crystal & symmetry & system & functional & result \\
\hline
Sr2Cu(PO4)2 & C2/m, monoclinic & - & constrained RPA (on PBEsol's bands without spin) & constrained-RPA on-site interaction U for the frontier d manifold 3.9 eV; correlation strength U/W of the frontier d bands from constrained RPA 5.94; ratio (cost of electron transfer between two ions)/(orbital broadening by hopping) 4.89 \\
RbCuAlF6 & P4mm, tetragonal & bands: r2scan & constrained RPA (on r2SCAN's bands without spin) & constrained-RPA on-site interaction U for the frontier d manifold 5.1 eV; J_H (cRPA, frontier d bands) 0.58 eV; correlation strength U/W of the frontier d bands from constrained RPA 2.54; ratio (cost of electron transfer between two ions)/(orbital broadening by hopping) 3.54 \\
VMoO5 & P4/n, tetragonal & - & constrained RPA (on PBEsol's bands without spin) & constrained-RPA on-site interaction U for the frontier d manifold 1.9 eV; correlation strength U/W of the frontier d bands from constrained RPA 1.53; ratio (cost of electron transfer between two ions)/(orbital broadening by hopping) 1.62 \\
VWO5 & P4/n & - & constrained RPA (on PBEsol's bands without spin) & constrained-RPA on-site interaction U for the frontier d manifold 2.5 eV; correlation strength U/W of the frontier d bands from constrained RPA 2.22; ratio (cost of electron transfer between two ions)/(orbital broadening by hopping) 2.34 \\
CrVO5 & P4/n & bands: r2scan & constrained RPA (on r2SCAN's bands without spin) & constrained-RPA on-site interaction U for the frontier d manifold 2.4 eV; correlation strength U/W of the frontier d bands from constrained RPA 2.29; ratio (cost of electron transfer between two ions)/(orbital broadening by hopping) 2.49 \\
LiMnSi2O6 & Cmce, orthorhombic & bands: r2scan & constrained RPA (on r2SCAN's bands without spin) & constrained-RPA on-site interaction U for the frontier d manifold 5.2 eV; J_H (cRPA, frontier d bands) 0.47 eV; correlation strength U/W of the frontier d bands from constrained RPA 4.12; ratio (cost of electron transfer between two ions)/(orbital broadening by hopping) 14.47 \\
KPdF4 & C2/c, monoclinic & bands: r2scan & constrained RPA (on r2SCAN's bands without spin) & constrained-RPA on-site interaction U for the frontier d manifold 4.1 eV; J_H (cRPA, frontier d bands) 0.38 eV; correlation strength U/W of the frontier d bands from constrained RPA 1.78; ratio (cost of electron transfer between two ions)/(orbital broadening by hopping) 2.71 \\
ThTiI6 & R3, rhombohedral & - & constrained RPA (on PBEsol's bands without spin) & constrained-RPA on-site interaction U for the frontier d manifold 1.9 eV; J_H (cRPA, frontier d bands) 0.22 eV; correlation strength U/W of the frontier d bands from constrained RPA 6.06; ratio (cost of electron transfer between two ions)/(orbital broadening by hopping) 4.15 \\